Computed values

At the r2SCAN meta-GGA level, Al$_4$Au$_8$Ca in I4/mmm shows an average Ca Bader charge of 1.47 e, an average Au Bader charge of -1.11 e and an average Al Bader charge of 1.86 e. According to r2SCAN meta-GGA, CsFH$_2$Sr in P4/mmm has an average Cs Bader charge of 0.82 e, an average Sr Bader charge of 1.58 e, an average H Bader charge of -0.76 e and an average F Bader charge of -0.88 e. At the r²SCAN+rVV10 level, Au$_4$Sb$_2$Te$_3$ in C2/m shows an average Au Bader charge of -0.35 e, an average Sb Bader charge of 0.59 e and an average Te Bader charge of 0.08 e. At the r²SCAN+U level, Dy2Co(SO4)2(TeO3)2 in No. 2 shows an average Dy Bader charge of 2.32 e, an average Co Bader charge of 1.45 e, an average Te Bader charge of 2.41 e, an average S Bader charge of 4.10 e and an average O Bader charge of -1.36 e. At the r2SCAN meta-GGA level, AuGe$_2$In$_3$Y$_3$ in P-62m shows an average Y Bader charge of 1.60 e, an average Au Bader charge of -1.43 e, an average In Bader charge of -0.11 e and an average Ge Bader charge of -1.52 e. According to r2SCAN meta-GGA, Ge$_3$H$_2$K$_3$O$_{10}$Tb in Pnma has an average K Bader charge of 0.88 e, an average Tb Bader charge of 2.27 e, an average Ge Bader charge of 2.43 e, an average O Bader charge of -1.35 e and an average H Bader charge of 0.62 e. At the r2SCAN meta-GGA level, DyO$_7$Si$_2$Tb in C2 shows an average Tb Bader charge of 2.27 e, an average Dy Bader charge of 2.27 e, an average Si Bader charge of 3.33 e and an average O Bader charge of -1.60 e. At the r2SCAN meta-GGA level, AsGa$_3$S$_3$ in Cm shows an average Ga Bader charge of 1.13 e, an average As Bader charge of -0.77 e and an average S Bader charge of -0.87 e. At the r2SCAN meta-GGA level, Ga$_9$Ir$_4$Sc$_{11}$ in Cmmm shows an average Sc Bader charge of 1.48 e, an average Ir Bader charge of -1.90 e and an average Ga Bader charge of -0.96 e. At the r2SCAN meta-GGA level, AlMn$_3$ in Fm-3m shows an average Mn Bader charge of -0.06 e and an average Al Bader charge of 0.19 e. According to r2SCAN meta-GGA, MgHf2In3 in Cmmm has an average Mg Bader charge of 1.48 e, an average Hf Bader charge of 0.82 e and an average In Bader charge of -1.04 e. According to r2SCAN meta-GGA, BrC$_2$N$_2$NiRb in I4/mmm has an average Rb Bader charge of 0.89 e, an average Ni Bader charge of 1.03 e, an average C Bader charge of 0.85 e, an average N Bader charge of -1.47 e and an average Br Bader charge of -0.69 e. According to r²SCAN+rVV10, AgHfRbSSeTe in P2$_1$/m has an average Rb Bader charge of 0.81 e, an average Ag Bader charge of 0.09 e, an average Hf Bader charge of 2.12 e, an average Te Bader charge of -0.70 e, an average Se Bader charge of -1.07 e and an average S Bader charge of -1.24 e. According to r2SCAN meta-GGA, InNb$_3$O$_{24}$P$_6$ in R3 has an average In Bader charge of 2.20 e, an average Nb Bader charge of 3.03 e, an average P Bader charge of 3.92 e and an average O Bader charge of -1.45 e. According to r2SCAN meta-GGA, CPd$_2$Y$_6$ in P2$_1$/c has an average Y Bader charge of 1.39 e, an average Pd Bader charge of -2.74 e and an average C Bader charge of -2.40 e. According to r²SCAN+rVV10, AuSn$_5$Te$_4$ in I4/mmm has an average Au Bader charge of -0.76 e, an average Sn Bader charge of 0.67 e and an average Te Bader charge of -0.64 e. According to r²SCAN+rVV10, BeBr$_6$Na$_4$ in Cc has an average Na Bader charge of 0.87 e, an average Be Bader charge of 1.69 e and an average Br Bader charge of -0.86 e. At the r²SCAN+rVV10 level, InGa3As4 in P-43m shows an average In Bader charge of 0.81 e, an average Ga Bader charge of 0.77 e and an average As Bader charge of -0.78 e. According to r2SCAN meta-GGA, LaNi$_2$ in P6/mmm has an average La Bader charge of 1.43 e and an average Ni Bader charge of -0.71 e. According to r²SCAN+rVV10, CsLaHgS3 in Cmcm has an average Cs Bader charge of 0.83 e, an average La Bader charge of 1.92 e, an average Hg Bader charge of 0.38 e and an average S Bader charge of -1.04 e. At the r2SCAN meta-GGA level, CrLa$_2$O$_6$ in C2/c shows an average La Bader charge of 2.19 e, an average Cr Bader charge of 2.18 e and an average O Bader charge of -1.09 e. At the r2SCAN meta-GGA level, Al$_2$IrSr in R3m shows an average Sr Bader charge of 1.37 e, an average Ir Bader charge of -4.33 e and an average Al Bader charge of 1.48 e. According to r2SCAN meta-GGA, C$_3$Ge$_3$Ti$_2$V$_4$ in C2/c has an average Ti Bader charge of 1.53 e, an average V Bader charge of 1.27 e, an average Ge Bader charge of -0.87 e and an average C Bader charge of -1.85 e. According to r2SCAN meta-GGA, Na3EuF7 in Cm has an average Na Bader charge of 0.91 e, an average Eu Bader charge of 2.44 e and an average F Bader charge of -0.74 e. At the r²SCAN+rVV10 level, RbCsSb2Se4 in C2 shows an average Cs Bader charge of 0.79 e, an average Rb Bader charge of 0.82 e, an average Sb Bader charge of 0.93 e and an average Se Bader charge of -0.87 e. According to r2SCAN meta-GGA, Nb$_2$PtRuSn$_2$ in I-42d has an average Nb Bader charge of 1.31 e, an average Ru Bader charge of -1.31 e, an average Pt Bader charge of -1.75 e and an average Sn Bader charge of 0.23 e. At the r2SCAN meta-GGA level, CGaTi$_3$ in Cmcm shows an average Ti Bader charge of 1.27 e, an average Ga Bader charge of -1.63 e and an average C Bader charge of -2.19 e. At the r2SCAN meta-GGA level, CuGa2AsSe2 in Cmc21 shows an average Cu Bader charge of 0.31 e, an average Ga Bader charge of 0.91 e, an average As Bader charge of -0.57 e and an average Se Bader charge of -0.78 e. At the r2SCAN meta-GGA level, La$_2$O$_4$Pd in P4/ncc shows an average La Bader charge of 2.13 e, an average Pd Bader charge of 0.72 e and an average O Bader charge of -1.25 e. According to r²SCAN+rVV10, ClPSe$_2$Sr$_4$ in I4/mmm has an average Sr Bader charge of 1.49 e, an average P Bader charge of -2.03 e, an average Se Bader charge of -1.51 e and an average Cl Bader charge of -0.89 e. At the r2SCAN meta-GGA level, SrMg2Ir in Cmcm shows an average Sr Bader charge of 1.26 e, an average Mg Bader charge of 1.18 e and an average Ir Bader charge of -3.63 e. According to r2SCAN meta-GGA, Al$_3$Ba$_3$Zn$_8$ in Immm has an average Ba Bader charge of 1.13 e, an average Zn Bader charge of -0.57 e and an average Al Bader charge of 0.39 e.